Computed values

crystal & symmetry & method & remark & mixing enthalpy with respect to P-6m2 IrAg and P-6m2 PtAg [meV atom⁻¹] \\
\hline
IrPtAg2 & Pmm2 & PBEsol & doubtful: it includes the strain energy of another functional's geometry & 23.04 \\